Computed values

crystal  case  method  minimum bond length from adsorbed-species carbon to surface ruthenium [angstrom]  minimum bond length from adsorbed-species hydrogen to surface ruthenium [angstrom]  adsorbate C–H bond length [angstrom]  longest intra-adsorbate Ru-C bond length [angstrom]  longest C–C bond in the adsorbed species [angstrom]
Ru(CH2CHCH2)2(cod) adsorbed on Ru(0001)  cod: 1,5-cyclooctadiene  rev-vdW-DF2  2.29  1.98  1.14  2.33  1.54